Simulation summary

DFT (r2SCAN) gives Ga7AsSb6 (space group #44) a unit-cell parameter a of 4.296 Å, a cell length b of 30.02 Å and a unit cell dimension c of 6.057 Å.
DFT (r2SCAN) predicts that Pd6Ge2Sb (space group P-62m) has a unit-cell parameter a of 7.029 Å, a unit cell dimension c of 3.347 Å, a density ρ of 10.50 g/cm^3, an average nearest-neighbor distance of 2.565 Å and a shortest interatomic distance d_min of 2.475 Å.
DFT (r2SCAN) predicts that ZrNbCu2Si4 (space group #99) has a unit-cell parameter a of 3.625 Å and a unit cell dimension c of 8.948 Å.
DFT (r2SCAN) gives the point defect Ba_{Sr} in Sr2IrAuC (space group #123) (1 in 12) a unit-cell parameter a of 5.519 Å, a unit cell dimension c of 3.837 Å, a mean distance between the dopant and its 2 nearest neighbours of 2.860 Å and a per-atom volume change ΔV/V_0 of 1.145 %.
DFT (r2SCAN) predicts that the point defect Si_{Al} (site 2 of 3) in In2Ga2Al3N7 (space group #160) (16.7% Si) has a unit-cell parameter a of 3.231 Å, a unit cell dimension c of 56.06 Å, a mean distance between the dopant and its 4 nearest neighbours of 1.876 Å and a per-atom volume change ΔV/V_0 of -0.315 %.
DFT (r2SCAN) gives the point defect Br_{Te} in Cd5S3Te2 (space group #8) (1 in 6) a unit-cell parameter a of 7.512 Å, a cell length b of 21.93 Å, a unit cell dimension c of 4.342 Å, a mean distance between the dopant and its 4 nearest neighbours of 2.924 Å and a per-atom volume change ΔV/V_0 of 0.828 %.
DFT (r2SCAN) gives BaZn2Al5 (space group #71) a unit-cell parameter a of 4.268 Å, a cell length b of 7.343 Å, a unit cell dimension c of 10.19 Å, a density ρ of 4.191 g/cm^3, an average nearest-neighbor distance of 2.660 Å and a shortest interatomic distance d_min of 2.521 Å.
DFT (r2SCAN) predicts that Zr2Nb3Fe (space group #166) has a unit-cell parameter a of 5.603 Å and a unit cell dimension c of 12.31 Å.
DFT (r2SCAN) predicts that InGa2As3 (space group #20) has a unit-cell parameter a of 5.827 Å, a cell length b of 17.40 Å, a unit cell dimension c of 5.811 Å, a density ρ of 5.402 g/cm^3, an average nearest-neighbor distance of 2.488 Å and a shortest interatomic distance d_min of 2.457 Å.
DFT (r2SCAN) gives MgTl2SnS4 (space group #121) a unit-cell parameter a of 7.909 Å and a unit cell dimension c of 6.567 Å.
DFT (r2SCAN) predicts that Sn3Ge4 (space group #1) has a unit-cell parameter a of 4.283 Å, a cell length b of 9.632 Å and a unit cell dimension c of 10.47 Å.
Measurements on LaAlO3 (pseudocubic perovskite, R-3c) find a density of 6.51 g/cm³ (single crystal, 298 K). DFT (r2SCAN) predicts that LaAlO3 (space group Imma) has a unit-cell parameter a of 5.355 Å, a cell length b of 7.565 Å, a unit cell dimension c of 5.370 Å, a density ρ of 6.530 g/cm^3, an average nearest-neighbor distance of 2.020 Å and an average nearest-neighbor distance around La (CN = 12) of 2.682 Å.
DFT (r2SCAN) gives the point defect Pt_{Pd} in Cs2PdSb2 (space group #15) (1 in 6) a unit-cell parameter a of 7.678 Å, a cell length b of 15.18 Å, a unit cell dimension c of 6.869 Å, a mean distance between the dopant and its 4 nearest neighbours of 2.670 Å and a per-atom volume change ΔV/V_0 of -0.066 %.
r²SCAN+D3(BJ) predicts that Ta2WMoS8 (space group #187) has a unit-cell parameter a of 3.246 Å and a unit cell dimension c of 24.55 Å.
DFT (r2SCAN) gives the point defect Cd_{In} (site 2 of 2) in Y2ScIn3Se6 (space group #12) (1 in 12) a unit-cell parameter a of 7.042 Å, a cell length b of 12.19 Å, a unit cell dimension c of 8.001 Å, a mean distance between the dopant and its 6 nearest neighbours of 3.215 Å and a per-atom volume change ΔV/V_0 of -0.670 %.
DFT (PBEsol) gives CsRbO (space group #160) a unit-cell parameter a of 4.139 Å, a unit cell dimension c of 19.69 Å, a density ρ of 3.998 g/cm^3, an average nearest-neighbor distance of 2.759 Å and a shortest interatomic distance d_min of 2.733 Å.
DFT (r2SCAN) gives Ta4AlGe (space group #97) a unit-cell parameter a of 6.287 Å, a unit cell dimension c of 5.112 Å, a density ρ of 13.53 g/cm^3, an average nearest-neighbor distance of 2.645 Å and a shortest interatomic distance d_min of 2.556 Å.
DFT (r2SCAN) predicts that Ti4NbCN4 (space group #139) has a unit-cell parameter a of 3.040 Å, a unit cell dimension c of 21.41 Å, a density ρ of 5.917 g/cm^3, an average nearest-neighbor distance of 2.114 Å and a shortest interatomic distance d_min of 2.100 Å.
DFT (r2SCAN) predicts that the point defect Au_{Ni} in HfNiSi2 (space group #129) (1 in 8) has a unit-cell parameter a of 3.684 Å, a unit cell dimension c of 8.849 Å, a mean distance between the dopant and its 12 nearest neighbours of 2.687 Å and a per-atom volume change ΔV/V_0 of 1.696 %.
DFT (r2SCAN) gives the point defect Sn_{Nb} (site 1 of 2) in Nb2WMo4 (space group #160) (1 in 8) a unit-cell parameter a of 4.515 Å, a unit cell dimension c of 19.43 Å, a mean distance between the dopant and its 14 nearest neighbours of 2.973 Å and a per-atom volume change ΔV/V_0 of 0.464 %.
DFT (PBEsol) predicts that the point defect Lu_{Sr} in SrCeI4 (space group #15) (1 in 4) has a unit-cell parameter a of 9.954 Å, a cell length b of 14.77 Å, a unit cell dimension c of 7.400 Å, a mean distance between the dopant and its 8 nearest neighbours of 3.307 Å and a per-atom volume change ΔV/V_0 of -1.238 %.
DFT (PBEsol) gives a (100) film of MoRu2Ni (about 8 Å thick ({11-20} on the underlying hexagonal axes)) a unit-cell parameter a of 4.598 Å, a cell length b of 8.420 Å, an average nearest-neighbor distance of 2.523 Å and a vertical height h between the lowest and highest atoms of 6.586 Å.
DFT (r2SCAN) predicts that the point defect Co_{Ni} (6-fold site) in La3Ni7Cu2 (space group #12) (1 in 21) has a unit-cell parameter a of 8.780 Å, a cell length b of 5.073 Å, a unit cell dimension c of 8.744 Å, a mean distance between the dopant and its 6 nearest neighbours of 2.561 Å and a per-atom volume change ΔV/V_0 of -0.174 %.
DFT (r2SCAN) gives the point defect Sr_{Ti} (12-fold site) in Ti5Se4 (space group #87) (1 in 15) a unit-cell parameter a of 9.856 Å, a unit cell dimension c of 3.547 Å, a mean distance between the dopant and its 12 nearest neighbours of 2.980 Å and a per-atom volume change ΔV/V_0 of 5.189 %.